Calculated properties

We ran DFT (PBEsol) on the band of the C-C stretch of CH3 bonded to C (mixed with the rock of CH2 bonded to C and Ru; the higher in wavenumber of 2 such; one mode per cell) at the reacting site after the step Ru(dmbd)(CO)3 → Ru(dmbd)(CO)2* + CO* (dmbd = 2,3-dimethylbutadiene) on uncovered (110) face of molybdenum (1.1 nm² cell) (remark: not checked against measurements; the product may have lower forms) and found that its infrared intensity (per cell, field normal to the surface) is 0.0 km/mol.